CuCNTe [P6$_{3}$mc] by LDA → bulk modulus 47 GPa
AuY$_{4}$AsSe$_{2}$ [Cmmm] by r2SCAN → volume 25 Å³ per atom
PtGeTe [Pca21] by r2SCAN → theoretical band gap 0.2 eV
MnNi$_{2}$Bi$_{3}$S$_{6}$ (manganese nickel bismuth sulfide) [C2/m] by PBEsol → magnetic moment 0.1 μB per atom
KLaHf$_{2}$O$_{6}$ (potassium lanthanum hafnium oxide) [P4/mmm] by revTPSS → volume 14 Å³ per atom
intermetallic Ta$_{4}$Nb$_{3}$W [P4/mmm] by r2SCAN-L → density of states within about 0.2 eV of the Fermi level 1.292 states/eV per atom
PtSn$_{3}$S$_{7}$Te [R3m] by HSE06 → formation energy -0.4 eV per atom
Ag$_{3}$VSe$_{4}$ (silver vanadium selenide) [Imm2] by PBEsol → lattice constant a 7.579 Å, lattice constant b 8.745 Å, lattice constant c 11.73 Å, density 5.897 g/cm³, mean distance to the nearest neighbour 2.447 Å
ordered BaIrAl$_{3.5}$Ga$_{0.5}$ [P2/m] by r2SCAN → formation energy -0.6 eV per atom
Sr$_{3}$HfSnO$_{7}$ (strontium hafnium tin oxide) [I4mm] by r2SCAN → formation energy -3.1 eV per atom
CoGa$_{2}$O$_{6}$ (cobalt gallium oxide) [Pnnm], moments aligned ferromagnetically by PBEsol → density of states within about 0.4 eV of the Fermi level 0.508 states/eV per atom, spin polarisation near the Fermi level -68.88 %, largest spin moment on one atom 1.159 μB
C2H6Zn [P21/c], at 8 GPa by MACE-MPA-0+D3(BJ) (machine-learned potential) (remark: doubtful: it relaxed to a cell whose proportions differ from the given one's by over 8%) → lowest optical phonon at the zone centre (negative if imaginary) 83.06 cm⁻¹
VAg$_{2}$LiS$_{3}$Se [Cm] by r2SCAN → volume 27 Å³ per atom
intermetallic AgBi$_{2}$ [P-3m1] by vdW-DF2 → volume 33 Å³ per atom
AlBN$_{2}$ [P3m1], +1.5% (0001) biaxial strain by GW (G0W0@PBE) → theoretical band gap 5.8 eV
MnAu5 [Cmmm] by PBEsol → volume 17 Å³ per atom